Computed values

r²SCAN+rVV10 gives the reaction C=C + H2O → C(OH)-CH of one molecule with one C=C bond in hydrogenated amorphous carbon (a-C:H) with 36% H (modelled as C96H54) (at one 1.34 Å bond picked for a low transition state, with the attacked C bonded to 3 C, and the double bond's other C to 1 H and 2 C at angles of 116° and 128° to the bond, in the product) (remark: the glass is a bond-switching model) a Bader charge of the attacked C of 0.49 e, a Bader charge of the double bond's other C of -0.01 e, a Bader charge of the molecule's O of -1.14 e and a Bader charge of the transferred H of 0.02 e.